Calculated properties

tetragonal Co1 Ir1 Si2 Sr2 (space group P4̄m2) by HSE06 → density of states within about 0.2 eV of the Fermi energy 0.361 states/eV per atom